First-principles data

a 4-atom Mo cluster on bare Si(100), with buckled dimers (p(2×2)), lowest flat-lying form | r2SCAN+rVV10 (remark: an atom lies within the surface; the flat form isn't level) | shortest Mo-Mo distance within the cluster: 2.25 Å | shortest distance to a surface Si atom: 2.38 Å | net Bader charge on the cluster: 1.01 e | net Hirshfeld spin moment on the cluster: 0.2 μB | adhesion energy against the free cluster frozen in this shape (positive if bound): 11.45 eV
monoclinic hafnium oxide, Sn–vacancy complex (Sn_Hf–v_O), charge +1, spin 1/2, on the O site with 3 Hf at a mean 2.08 Å, about C1 symmetry, nucleus: O with 2 Hf at 2.04 to 2.12 Å and 1 Sn at 2.07 Å, 2.07 Å from the atom with the most spin | r2SCAN on HSE06 geometries (remark: this charge is never the stable one; in a test radical the isotropic part was over 25% off the all-electron value) | isotropic ¹⁷O hyperfine coupling a: -67.8 MHz | axial ¹⁷O hyperfine coupling b (A∥ = a + 2b): -13.7 MHz
wurtzite CdS in P63mc, interstitial N | DD-RSH-CAM (remark: a lower state may be missing; this method missed its lab check on levels) | zero phonon line (hole capture at charge 0): 1.80 eV | relaxation energy (hole capture at charge 0): 0.91 eV | mean phonon energy (hole capture at charge 0): 56 meV | classical barrier to nonradiative capture (hole capture at charge 0): 0.22 eV | emission peak if radiative (hole capture at charge 0): 0.90 eV | emission width at 300 K (hole capture at charge 0): 0.60 eV
gas-phase reaction Ru(C2H5)Cp(CO)2 + cyclo[NHSiH2NHSiH2] → Ru(NHSiH2NHSiH2CH2CH3)Cp(CO)2, second reactant: a molecular model of a silazane ring of two Si; surface modeled: silicon nitride | transition-state theory with Eckart tunneling on PBE0-D3(BJ)//ωB97X-D3(BJ) (remark: not checked against measurements; a structure keeps a stray imaginary mode) | log10 of the rate constant in cm³ molecule⁻¹ s⁻¹ (100 °C, high-pressure limit): -43.5 | log10 of the rate constant in cm³ molecule⁻¹ s⁻¹ (200 °C, high-pressure limit): -37.7 | log10 of the rate constant in cm³ molecule⁻¹ s⁻¹ (300 °C, high-pressure limit): -33.9 | log10 of the rate constant in cm³ molecule⁻¹ s⁻¹ (400 °C, high-pressure limit): -31.2
Rh5 cluster on defective freestanding 1L-MoS2, with 1 of every 16 top-face S atoms missing, lowest form found, unreacted with the surface | r2SCAN+rVV10 (remark: this method missed its lab check; each separated part has a vacancy of its own) | binding energy per atom against isolated adatoms (positive if bound): -0.66 eV | energy to split into adsorbed clusters of 3 and 2 atoms: -0.70 eV
SiO2-covered Si(110) (model #2), O atom (bonded to 2 Si at 1.60 to 1.62 Å with an angle of 138°; 4.1 Å into the amorphous SiO2 from the interface) in a stack | HSE06 (remark: one small model of the interface) | intrinsic-atomic-orbital (IAO) charge of O (ground state): -0.93 e
amorphous multicomponent oxide with In, Ga and Zn cations in a mole ratio of 5:1:3, In atom (bonded to 5 O; to 6 O without the defect; 2.70 Å from the defect) at interstitial H (charge -1; as a hydroxyl; nearest metals In at 2.5 Å, In at 2.6 Å, In at 2.6 Å, In at 2.7 Å and Zn at 3.4 Å) | LAK on r2SCAN geometries (remark: such values missed their lab check, which had only other elements; a learned potential made the glass; it may ionize in a larger cell; metals trap two of the electrons, and in HSE06 such forms are almost never as stable as charge +1; includes a lasting rearrangement of the glass) | quadrupole coupling C_Q of ¹¹⁵In: 185 MHz
amorphous In-Ga-Zn oxide (In:Ga:Zn = 1:1:2), O atom (bonded to 1 In and 3 Zn at 1.92 to 2.28 Å), defect-free, quenched sample 2 | HSE06 on r2SCAN geometries (remark: such values missed their lab check; a learned potential made the glass) | quadrupole coupling C_Q of ¹⁷O: -1.86 MHz
reaction Rh(Me-amd)(CO)2* + O* → Rh(CO)2* + CH3NC(CH3)(O)NCH3* on Rh(111), Me-amd: N,N'-dimethylacetamidinate | rev-vdW-DF2 (remark: this method puts whole depositions too far uphill) | reaction energy (each species adsorbed separately): 0.89 eV
Al_W in W(110)/a-SiO2/W(110) (O excess of 1.8 nm⁻²), in the electrode's outer plane at interface 1, at a site bonded to 2 O + 8 W, 8.8×10¹³ per cm² | LAK (remark: one site in one model; not checked against measurements) | formation energy at the electrode's Fermi level (against fcc Al and bcc W): -0.67 eV
one Mo atom on free-standing monolayer 1H-MoS2 with Re in place of one Mo | RPBE on r2SCAN+rVV10 geometries (remark: the same calculation in r2SCAN+rVV10 missed its lab check) | energy relative to the free atom (at the transition state for passing through): 0.37 eV | energy relative to an adatom on the pristine sheet (at the transition state for passing through): 1.19 eV
amorphous multicomponent oxide with In, Ga and Zn cations in a mole ratio of 2:1:1, O atom (bonded to 1 In and 2 Ga; 3.68 Å from the defect) at an O vacancy holding one H (charge -1; as H on metal; the missing O was bonded to 1 In, 1 Ga and 2 Zn; nearest metals In at 1.8 Å, Zn at 2.0 Å, Zn at 2.3 Å, Ga at 2.7 Å and Ga at 3.5 Å) | r2SCAN (remark: not checked against measurements; a learned potential made the glass; it may ionize in a larger cell; metals trap two of the electrons, and in HSE06 such forms are almost never as stable as charge +1; without the cell's charged background, about 0.2 eV higher per unit of positive charge; with the core hole its sign may differ) | initial-state O 1s binding-energy shift (relative to its element's mean in the defect-free film): -0.29 eV | initial-state O 1s binding-energy shift (relative to the same atom without the defect): -0.39 eV
fluorinated wurtzite ZnO (10-10) surface with an F coverage of 11.9 nm⁻², ligand transfer F* + HBr → Br* + HF, which hands Br to a top Zn atom (originally bonded to 4 F and 1 O), 1.34 nm² cell | HSE06-D3(BJ)//r2SCAN+rVV10 (remark: r2SCAN+rVV10 missed its lab check on barriers; a higher saddle may lie on the way; the saddle covers only a later part of the step; the saddle covers only part of the step; the surface is metastable, as it has a lower form) | reverse barrier (from the adsorbed products): 0.73 eV
2H-tungsten disulfide in P63/mmc, hexagonal, K substituting for W, in the growth that favours it most, with chemical potentials relative to the elements of -2.6 eV for K and -2.74 eV for W | r2SCAN+rVV10 with HSE06 band edges (remark: not converged with the cell's size; a lower state may be missing; not checked against measurements) | formation energy with Fermi level at valence band top (charge -2): 8.11 eV
interstitial O in amorphous Ga-Zn oxide (Ga:Zn = 2:1), at a site where it rests at charge 0 as a peroxide ion, with O bonded to Zn at 1.94 Å, Ga at 2.20 Å, and O bonded to Ga at 1.90 Å, Zn at 2.00 Å | r2SCAN (remark: a learned potential made the glass; not checked against measurements, and a related check on crystals missed; a single hole may be bound too weakly; one site in one model) | effective correlation energy U: -0.51 eV
amorphous InGaZnO4 quenched at 3 K/ps, O atom (bonded to 2 In and 1 Zn; 3.14 Å from the defect) at an O vacancy holding one H (charge +1; as H on metal; the missing O was bonded to 2 Ga and 2 Zn; nearest metals Zn at 1.6 Å, Zn at 2.2 Å, Ga at 2.3 Å, Ga at 2.6 Å and Ga at 3.5 Å) | HSE06 on r2SCAN geometries (remark: such values missed their lab check; a learned potential made the glass) | quadrupole coupling C_Q of ¹⁷O: 5.35 MHz
pseudomorphic Ir on Pd(111), 1 monolayer | r2SCAN+rVV10 (remark: the slab's magnetism may be an artefact) | work function: 5.78 eV | shortest distance from the first layer to substrate Pd: 2.71 Å | Bader charge per atom of the first layer: -0.05 e | magnitude of the top layer's Hirshfeld spin moment per atom: 0.99 μB | top layer's d-band centre relative to the Fermi level: -1.92 eV
SnF4(001), reaction Sn* + NH3(g) → Sn(NH3)* at a top Sn atom (originally bonded to 6 F), 1.65 nm² cell | HSE06-D3(BJ)//r2SCAN+rVV10 (remark: not checked against measurements) | reaction energy of the ligand's uptake: -1.28 eV
pristine monoclinic ZrO2(-111) slab after swapping 3.0 O atoms per nm² for 2 Cl atoms each, 1.33 nm² cell | r2SCAN+rVV10 | mean Bader charge (added Cl bonded to 2 Zr): -0.68 e | mean Cl-Zr bond length (added Cl bonded to 2 Zr): 2.652 Å
La_Hf–V_O pair at the 180° (010) DW in polar o-phase HfO2 (Pca2_1), with the tetragonal pattern reversed and the polar layers in register, which is locally Pbca, charge +1, defect at (0, 0, 0) and (0.25, -0.25, -0.25) of the non-polar parent's cell, 3-fold O site, one defect per 53 Å² of wall | HSE06 on r2SCAN+rVV10 geometries (remark: not checked against measurements; the defect's form is only metastable; uncorrected for its images' field, which can attract the wall; the defect changes its form as the wall passes) | size of its energy difference between the two domains: 0.359 eV
(000-1) surface of 4H-SiC with H adsorbed on the remaining sites, reaction SiH2Cl* + H* → SiH2* + HCl(g) (elimination from an adsorbed fragment; the group's Cl leaves with the other site's H, and its Si atom bonds to that site) at two neighbouring top atoms (C-SiH2Cl and C-H), 0.98 nm² cell | RPBE//r2SCAN+rVV10 (remark: not checked against measurements) | reaction energy (to the separated products): 2.27 eV | reaction energy (to the adsorbed products, before desorption): 2.34 eV | desorption energy of the gaseous product: -0.07 eV
the reaction CHCHCCHCH* → CHCHCCHC* + H* on Ni(111) | harmonic transition-state theory on rev-vdW-DF2 (remark: this method missed its lab check on barriers) | log10 of the forward rate constant in s⁻¹ (200 °C): 6.6 | log10 of the forward rate constant in s⁻¹ (300 °C): 7.8 | log10 of the forward rate constant in s⁻¹ (400 °C): 8.6 | log10 of the backward rate constant in s⁻¹ (300 °C, per site at unit coverages): 8.0
Mo(110), with half a layer of O in threefold hollows (2×1), surface Mo atom (bonded to 2 O and 10 Mo, and to O of the adsorbate; 1.1 Å below the adsorbate-free surface's top heavy atom) beside intact adsorbed acetylacetone (enol), coverage 0.89 per nm² | PBEsol ΔSCF on r2SCAN+rVV10 geometries (remark: its lab check passed, but had no case like this; at best metastable, as a reacted form is lower) | core-level Mo 3d5/2 binding energy (from the Fermi level, calibrated to one measured line): 228.36 eV | core-level Mo 3d5/2 binding-energy shift (relative to the substrate's own line): 0.47 eV
self-trapped-hole peroxide center with net charge +2 in amorphous In-Zn mixed oxide ([In]:[Zn] = 1:5), on atoms within a few Å of an O site at the top of the valence band, originally bonded to Zn at 1.88 Å, Zn at 2.01 Å, Zn at 2.06 Å, Zn at 2.09 Å, Fermi level at the conduction band minimum, against the perfect film | r2SCAN (remark: a learned potential made the glass; not checked against measurements, and a related check on crystals missed; one site in one model; the holes would rather be in the valence band) | formation energy (charge +2): 1.94 eV
MgO in Fm-3m, Pt on Mg's site, neutral, 2 unpaired electrons, 1e20 defects/cm³ | r2SCAN + T-matrix and Boltzmann transport (remark: this method missed its lab check; leaves out scattering by the defect's spin or reorientation) | lattice thermal conductivity at 300 K (with only the defect's mass change): 41.6 W/(m K) | lattice thermal conductivity at 300 K (with only the defect's force-constant change): 45.7 W/(m K)
V_N defect in the TiN(001)–a-HfO2–TiN(001) sandwich, in the electrode's outer plane at interface 1, at a site bonded to 5 Ti, 8.6×10¹³ per cm² | PBEsol (remark: one site in one model; not checked against measurements) | formation energy at the electrode's Fermi level (against N2 molecules): 2.56 eV
rearranged form of bare C54-TiSi2(001), after adsorbing 5.1 H per nm², 1.57 nm² cell | r2SCAN+rVV10 | mean Bader charge before the modification (surface Ti bonded to 1 H of the added atoms): 1.24 e | mean Bader charge after the modification (surface Ti bonded to 1 H of the added atoms): 1.27 e | mean length of the intact back bonds to Si, Ti before the modification (surface Ti bonded to 1 H of the added atoms): 2.648 Å | mean length of the intact back bonds to Si, Ti after the modification (surface Ti bonded to 1 H of the added atoms): 2.690 Å
amorphous indium gallium oxide with an atomic In:Ga ratio of 2:1, In atom (bonded to 5 O; 3.34 Å from the defect) at interstitial H (charge -1; as H on metal; nearest metals In at 1.9 Å, In at 1.9 Å, Ga at 2.5 Å, Ga at 2.6 Å and In at 3.2 Å) | r2SCAN (remark: such values missed their lab check, which had only other elements; a learned potential made the glass; usually not the lowest form at this charge; includes a lasting rearrangement of the glass) | quadrupole coupling C_Q of ¹¹⁵In: 128 MHz | field-gradient asymmetry η: 0.58
C vacancy in a stack of amorphous HfO2 between Ti3AlC(001) electrodes, 2.0 Å inside the electrode from interface 1, at a site bonded to 6 Ti, 7.2×10¹³ per cm² | LAK (remark: one site in one model; only its sign was checked against measurements) | shift of the electron barrier (positive if the effective work function rises): 0.00 eV
gas-phase reaction Zn(C2H5)(acac) → ZnH(acac) + C2H4, acac: acetylacetonate | r2SCAN+rVV10//PBE0-D3(BJ) (remark: the same calculation in ωB97M-V missed its lab check) | reaction enthalpy at 298 K: 103.7 kJ/mol
an S vacancy with added 2 F near the interface of amorphous SiO2 on monolayer MoS2, 1.5 Å into the monolayer MoS2 from interface 1 | r2SCAN+rVV10 (remark: one site in one model; the defect moves or rebonds away from this site; includes a wider rearrangement of the stack; not checked against measurements) | binding energy (positive if bound) relative to 2 separate atoms of interstitial F 0.3 Å into the amorphous SiO2 (Fermi level at mid-gap of monolayer MoS2): 1.49 eV
wurtzite AlN in P63mc, S on N's site, charge +1, no free-carrier scattering, 1e20 defects/cm³, averaged over directions | HSE06 (partly with r2SCAN force constants) + T-matrix and Boltzmann transport (remark: the same calculation in r2SCAN missed its lab check on dopants that give free carriers; the defect's scattering is probably a little low) | lattice thermal conductivity at 300 K (free paths limited by boundaries to 20 nm): 29.2 W/(m K) | lattice thermal conductivity at 300 K (free paths limited by boundaries to 100 nm): 62.4 W/(m K) | lattice thermal conductivity at 300 K (free paths limited by boundaries to 1000 nm): 114 W/(m K)